Computed values

Compound & Symmetry & Case & Method & Remark & Ionisation energy by DD-RSH-CAM at the most stable face [eV] & Electron affinity by DD-RSH-CAM [eV] \\
\hline
Mg$_{4}$TeSe$_{3}$ & P$\bar{4}$3m & (110)-oriented surface & DD-RSH-CAM, as a correction to r²SCAN & from the mean of two faces 0.3 eV apart & 7.14 & 3.33 \\
CASN & P2$_{1}$ & (100)-oriented surface & DD-RSH-CAM, as a correction to r²SCAN & about 0.3 eV more on a face of like energy & 4.82 & -0.95 \\